Simulation summary

## gallium nitride, O_{N}-Li_{Ga}, charge 0, spin 1/2, about Cs symmetry, nucleus: Ga with 4 N at 1.93 to 1.95 Å, 1.94 Å from the atom with the most spin
r2SCAN on HSE06 geometries results
⁶⁹Ga quadrupolar coupling constant CQ: 10.8 MHz
N↑ − N↓ in the atom's Voronoi cell: -0.005 electrons

## β-gallium oxide (C2/m, monoclinic), Ti_{Ga}-Be_{Ga}, charge +1, spin 1/2, on the Ga site with 4 O at a mean 1.84 Å and the Ga site with 6 O at a mean 2.00 Å, about Cs symmetry, nucleus: Ga with 6 O at 1.94 to 2.10 Å, 4.18 Å from the atom with the most spin, mean of 2 alike
DD-PBE0 on HSE06 geometries results
⁶⁹Ga quadrupolar coupling constant CQ: 9.17 MHz
N↑ − N↓ in the atom's Voronoi cell: 0.000 electrons